Re on Hf's site in monoclinic HfO2 (P21/c) (net spin 1 μB at charge +2 and 2 μB at charge +1) was studied in DD-r2SCAN (remark: such values missed their lab check), where its vertical emission energy if radiative (electron capture at charge +2) equals 3.43 eV and its vertical photoionization energy (electron release from charge +1) equals 5.45 eV.